First-principles data

Formula & Space group & Case & Method & Remark & Result \\
\hline
HfZrO4 & Pc & Ta on Hf's site next to interstitial H, polar orthorhombic phase, Hf and Zr in alternate (001) planes, charge -2, C1 symmetry, local vibrational mode: the 2nd highest of 3 & DFT-r2SCAN & - & KE(defect H)/KE(mode) 0.96 \\
V_O near the a-HfO2/1L-WSe2 interface & - & layer: amorphous HfO2, distance from interface 2: 3.5 Å, bonded atoms: 4 Hf & TASK & one site in one model; shallow levels aren't counted; a lower structure may be missing & stable charge state q for all Fermi levels in the gap of the WSe2 monolayer 2 e \\
gas-phase reaction Zn(OEt)2 → ZnH(OEt) + MeCHO & - & - & ωB97M(2)//PBE0-D3(BJ) & not checked against measurements & single-step enthalpy barrier at 298 K 146.1 kJ/mol \\
Si40C44H60 model of a-SiC:H at 42 at% H & - & reaction Si-H + HCl → Si-Cl + H2 of one molecule with one Si-H bond, minimum from a search over such bonds & r2SCAN+rVV10 & barely checked against measurements; the glass is a bond-switching model; probably about 0.2 eV too low, to judge by coupled cluster on molecules & transition state energy ETS (referenced to the free gas and pristine glass) 0.69 eV \\
a-Al2O3 with an OH site density of 7.2 sites/nm² & - & reaction O-[C3H9Si]* + MoOF4 → O-MoOF3* + [C3H9Si]F at a full inhibitor layer of (dimethylamino)trimethylsilane (bound by SiMe3(NMe2) + H* → SiC3H9* + C2H7N; 2.7 per nm²), less one molecule per cell,, supercell area 1.11 nm², p_gas = 10 Pa & transition-state theory on optB88-vdW//r2SCAN+rVV10 & not checked against measurements; an unconfirmed saddle; one patch of a glass that a learned potential made; the slab has a lower form; with estimated vibrations & decadic logarithm of the rate coefficient in s⁻¹ for reaction out of the adsorbed state at 400 °C 4.7 \\
α-cristobalite SiO2(101) with 4.9 single silanols per nm² & - & reaction O-Zr(NMe2)3* + H2O + H2O → O-Zr(NMe2)2(OH)* + HNMe2 + H2O (co-reactant's ligand exchange; following O-H* + Zr(NMe2)4 → O-Zr(NMe2)3* + HNMe2; the grafted Zr is bonded to one O and one OH of the surface), 1.63 nm² cell & r2SCAN+rVV10 & not checked against measurements & coadsorption energy of the two molecules prior to reaction (negative when bound) -1.36 eV; reaction energy after desorption of the gaseous product, relative to the separated reactants -0.60 eV; reaction energy to the adsorbed product state, referenced to the separated reactants, before desorption -1.76 eV; E(both gaseous products desorbed) − E(both adsorbed) 1.16 eV \\
the reaction cyclo[C(CH2CH3)CH2CH2CH2CH2]* → cyclo[C(CH2CH3)CH2CH2CH2CH]* + H* on Si-terminated CoSi2(111) & - & - & r2SCAN+rVV10//rev-vdW-DF2 & the same calculation in rev-vdW-DF2 missed its lab check & activation energy (Ea) relative to the adsorbed reactant state 1.07 eV \\
hydrogen transfer from adsorbed NH2 to the Si-terminated TiSi(210) surface (b < c < a setting) to form adsorbed NH & - & - & rev-vdW-DF2 & not checked against measurements & ΔrE for separately adsorbed species -0.46 eV \\